Calculated properties

WC predicts that tetragonal ordered Sc0.5Al0.5N [P4/mmm, No. 123] ((001) plane strained biaxially by +1%) has an energy difference ΔE with respect to the unstrained lattice of 2.616 meV per atom and an average in-plane stress (σ_xx + σ_yy)/2 (tensile > 0) of 4.276 GPa. DFT-PBE gives hexagonal Li3P ((11-20) plane strained biaxially by +0.5%) an energy difference ΔE with respect to the unstrained lattice of 0.215 meV per atom and an average in-plane stress (σ_xx + σ_yy)/2 (tensile > 0) of 0.495 GPa. PET-OMat-S (machine-learned potential) gives cubic InCd3 [Pm-3m, No. 221] a stiffness matrix element C11 of 41.43 GPa, a stiffness matrix element C12 of 29.98 GPa and a stiffness matrix element C44 of -2.36 GPa. DFT-PBEsol predicts that hexagonal CSiO4 [P6_3, No. 173] has an average volume per atom of 11.6 Å³/atom. When Ga2O3 (C2/m) is measured, the smallest direct gap is 4.9 eV (β, ARPES). DFT (LDA) gives beta-Ga2O3 a calculated minimum direct energy gap of 2.168 eV. As measured, unstrained InN (P63mc) has a band gap of 0.7 eV (approximate). PBE0 predicts that wurtzite InN [P6_3mc, No. 186] ((0001) plane strained biaxially by +2%) (remark: doubtful: the step to a band edge, which was taken from another method's bands, may not hold here) has a calculated minimum direct energy gap of 1.285 eV. rev-vdW-DF2 gives trigonal SiGe2C [P3m1, No. 156] an average DOS within approximately ±0.2 eV of the Fermi level of 0.363 states/eV per atom and a mean carrier speed at the Fermi energy of 6.838 10⁵ m/s. DFT-PBE predicts that trigonal Bi2Pb3 [P-3m1, No. 164] (remark: without LO-TO splitting) has an ω_max(Γ) of 82 1/cm.